First-principles data

ordered Ge₀.₇₅Si₀.₂₅O₂ (P2/m), (010) in-plane biaxial strain of +0.8%; PW91; mean electron effective mass 0.28 electron masses
ordered Hf₀.₂₅Zr₀.₇₅O₂ (P-4m2), (001) in-plane biaxial strain of -1.6%; PBEsol; mean electron effective mass 0.87 electron masses
Zn₂SnSiO₆ (R3), ε_biax = +2.4% in the (0001) plane, all other strains zero; PW91; mean electron effective mass 0.24 electron masses
ordered Sc₀.₅Ga₀.₅N (P3m1), (11-20) in-plane biaxial strain of +3%; WC; mean electron effective mass 0.21 electron masses
Na₅AlSe₂S₂ (P2₁); PBEsol; mean electron effective mass 0.25 electron masses
YGaN₂ (P3m1); r2SCAN; mean electron effective mass 0.20 electron masses
RbAgO (I4/mmm), (100) in-plane biaxial strain of -1.5%; r2SCAN; mean electron effective mass 0.55 electron masses
YAl2GaN4 (Cmmm), +4.5% biaxial strain in the (010) plane; PBE; mean electron effective mass 0.18 electron masses
InNbCS (R3m); PBEsol; mean electron effective mass 0.57 electron masses
cerussite (PbCO₃), (001) in-plane biaxial strain of -1%; PBE; mean electron effective mass 0.65 electron masses
ordered Sn₀.₁Si₀.₄Ge₀.₅ (I-4), under uniaxial strain of -1.6% in the [001] direction; GFN1-xTB (tight binding) (remark: doubtful: the gap is so narrow that the bands may be inverted); mean electron effective mass 0.33 electron masses
SrCrO₄ (I4₁/amd); PBEsol; mean electron effective mass 1.34 electron masses
Ba₃HfZr₂O₉ (Cmmm); PBE; mean electron effective mass 0.50 electron masses
SnSe (Cmcm), under uniaxial strain of -0.5% in the [100] direction; r2SCAN; mean electron effective mass 0.22 electron masses
Mg₂GeSnO₆ (R3); PBEsol; mean electron effective mass 0.31 electron masses
ordered Li₃P₀.₅As₀.₅ (P-6m2); PBEsol; mean electron effective mass 0.29 electron masses